Q: What does optB86b-vdW give for neutral interstitial carbon in ZnIr7 in Fm-3m (32-site supercell) (remark: doubtful)?
A: The density of states within about 0.4 eV of the Fermi level is 0.776 states/eV per atom.

Task: estimate the hybrid DFT (HSE06) result for a tantalum dopant on a calcium site in Al4IrCaSi2 in P4/mmm (on 1 of 4 sublattice sites).
Answer: density of states within about 0.4 eV of the Fermi level 0.265 states/eV per atom

Task: estimate the BLYP result for a neutral native iridium interstitial in Ir2CaBaN2 in P-4m2 (24-site supercell).
Answer: density of states within about 0.4 eV of the Fermi level 0.324 states/eV per atom

Q: What does DFT (LDA) give for a neutral vacancy on the oxygen sublattice in Sn2Ti6O in Fm-3m (36-site supercell)?
A: The density of states within about 0.4 eV of the Fermi level is 1.199 states/eV per atom.

Task: estimate the DFT (r2SCAN) result for InSc4S2 in P21/m.
Answer: density of states within about 0.4 eV of the Fermi level 0.601 states/eV per atom

Task: estimate the BEEF-vdW result for Rh5AgSe8 in I-4m2.
Answer: density of states within about 0.4 eV of the Fermi level 0.547 states/eV per atom

Task: estimate the rev-vdW-DF2 result for a zirconium dopant on a tantalum site (next to 3 Mo and 11 Ta) in MoTa6 in R-3m (on 1 of 24 sublattice sites).
Answer: density of states within about 0.4 eV of the Fermi level 1.209 states/eV per atom

Q: What does DFT (r2SCAN) give for a hafnium dopant on a tantalum site in IrTa3 in Pm-3n (on 1 of 24 sublattice sites)?
A: The density of states within about 0.4 eV of the Fermi level is 0.469 states/eV per atom.

Q: What does HSE06+D3(BJ) give for TiOBr in Pmmn?
A: The density of states within about 0.4 eV of the Fermi level is 0.227 states/eV per atom.

Q: What does DFT (PBEsol) give for a chromium dopant on a platinum site in L12 PtFe3 in Pm-3m (on 1 of 8 sublattice sites) (remark: doubtful)?
A: The density of states within about 0.4 eV of the Fermi level is 1.254 states/eV per atom, the spin polarisation near the Fermi level is -22.49 %, the net spin moment of the cell is 58.97 μB and the largest spin moment on one atom is 2.570 μB.

Task: estimate the MS-PBEl result for neutral interstitial argon in Hf4BaS8 in R-3m (26-site supercell).
Answer: density of states within about 0.4 eV of the Fermi level 0.322 states/eV per atom

Q: What does hybrid DFT (HSE06) give for LaTiGe3 in P63/mmc?
A: The density of states within about 0.4 eV of the Fermi level is 0.227 states/eV per atom.

Q: What does hybrid DFT (HSE06) give for a titanium dopant on an indium site in blue gold (In2Au) (25% Ti doping)?
A: The density of states within about 0.4 eV of the Fermi level is 0.386 states/eV per atom.

Q: What does DFT (LDA) give for a neutral vacancy on the antimony sublattice in InAg6Sb in P4/mmm (32-site supercell)?
A: The density of states within about 0.4 eV of the Fermi level is 0.279 states/eV per atom.

Task: estimate the r2SCAN+rVV10 result for a neutral vacancy on the palladium sublattice (8-fold site) in Pd2Ti3Hf in P4mm (24-site supercell).
Answer: density of states within about 0.4 eV of the Fermi level 0.785 states/eV per atom

Task: estimate the rev-vdW-DF2 result for a silver dopant on a palladium site (13-fold site) in Pd3B in Pnma (on 1 of 24 sublattice sites).
Answer: density of states within about 0.4 eV of the Fermi level 0.384 states/eV per atom

Task: estimate the DFT (r2SCAN) result for a neutral vacancy on the gallium sublattice (site 2 of 3) in Ga4Zn3PdBa2 in P-4m2 (30-site supercell).
Answer: density of states within about 0.4 eV of the Fermi level 0.470 states/eV per atom

Q: What does hybrid DFT (HSE06) give for Ni3PtGe4 in Pm?
A: The density of states within about 0.4 eV of the Fermi level is 0.228 states/eV per atom, the shear modulus (Hill average) is 74.94 GPa, the Young's modulus (Hill average) is 193.6 GPa and the Poisson's ratio (Hill average) is 0.292.

Q: What does hybrid DFT (HSE06) give for a neutral vacancy on the vanadium sublattice (site 1 of 5) in Al3MnV12 in Pmmm (32-site supercell)?
A: The density of states within about 0.4 eV of the Fermi level is 0.807 states/eV per atom.

Q: What does hybrid DFT (HSE06) give for Lu substituting for Ba in cubic BaFeO3 in Pm-3m (1 in 8)?
A: The density of states within about 0.4 eV of the Fermi level is 0.094 states/eV per atom, the net spin moment of the cell is 33 μB and the largest spin moment on one atom is 3.703 μB.

Task: estimate the optB88-vdW result for a neutral vacancy on the iridium sublattice in Ir2TiCaGe in I-4m2 (25-site supercell).
Answer: density of states within about 0.4 eV of the Fermi level 0.731 states/eV per atom

Q: What does DFT (r2SCAN) give for Ag3Sr7 in P63mc?
A: The density of states within about 0.4 eV of the Fermi level is 0.833 states/eV per atom.

Q: What does DFT (PBEsol) give for a neutral Pd vacancy (site 2 of 3) in Pd5Ag in P4/mmm (54-atom cell)?
A: The density of states within about 0.4 eV of the Fermi level is 1.426 states/eV per atom.

Task: estimate the hybrid DFT (HSE06) result for an antimony dopant on a silicon site in Zn2AuLaSi in C2 (on 1 of 5 sublattice sites).
Answer: density of states within about 0.4 eV of the Fermi level 0.284 states/eV per atom